{"formula": "diamond cubic Si", "sg": "Fd-3m", "case": "Al on Si's site next to Pt on Si's site, charge 0, spin 1/2, about C1 symmetry, nucleus: Si with 4 Si at 2.34 to 2.35 Å, 6.12 Å from the atom with the most spin, mean of 2 alike", "xc": "DD-PBE0 on HSE06 geometries", "remark": "the isotropic part lacks core polarization", "²⁹Si Fermi contact term [MHz]": -19.5, "axial spin-dipolar term b of the ²⁹Si A-tensor (A∥ = a_iso + 2b) [MHz]": -4.65}
{"formula": "isolated neutral Mn–Nb atom pair", "case": "head-on approach along the lowest potential curve found, at the stated c.m. energy", "xc": "scalar-relativistic PBE0", "remark": "not checked against measurements", "r_min(E = 1000 eV) [Å]": 0.590, "r_min(E = 3000 eV) [Å]": 0.4088}
{"formula": "beta-Ga₂O₃", "case": "Mg_Ga center, Ga site, CN = 6 (O), d_avg = 2.00 Å, M = 1 μB (q = 0), 0 μB (q = -1)", "xc": "HSE06 + one-dimensional multiphonon theory", "remark": "the carrier changes its orbital on the way; the host also self-traps holes; this level is far from its measurements; from an extrapolated curve; near or past the s-wave limit, so it only shows fast capture; such values missed their lab check badly, and real capture can be far faster", "direct multiphonon hole capture cross-section at 300 K, charge state -1 [cm²]": 1.1e-12, "direct multiphonon hole capture cross-section at 150 K, charge state -1 [cm²]": 2.1e-12, "direct multiphonon hole capture cross-section at 450 K, charge state -1 [cm²]": 6.9e-13, "nonradiative hole capture coefficient at 300 K, direct multiphonon emission, for a centre initially in charge state -1 [cm³/s]": 6.4e-06, "Ea(σp) near 300 K, q = -1 before capture [eV]": -0.03}
{"formula": "GaN(10-10) with each surface Ga terminated by one F and each surface N by one H", "case": "etch step *NH + HBr(g) → Br (on 1 Ga) + *NH-H (HBr splitting its H-Br bond), 0.99 nm² surface cell", "xc": "transition-state theory on rev-vdW-DF2//r2SCAN+rVV10", "remark": "not checked against measurements", "log10 of the reaction rate per free site in s⁻¹ from the gas phase at 1 Torr and 25 °C": -21.8, "log10 of the reaction rate per free site in s⁻¹ from the gas phase at 1 Torr and 250 °C": -11.4, "log10 of the reaction rate per free site in s⁻¹ from the gas phase at 1 Torr and 600 °C": -5.8, "log10 k (k in s⁻¹, reaction from the adsorbed state, 25 °C)": -19.0, "log10 k (k in s⁻¹, reaction from the adsorbed state, 250 °C)": -5.8, "log10 k (k in s⁻¹, reaction from the adsorbed state, 600 °C)": 1.1}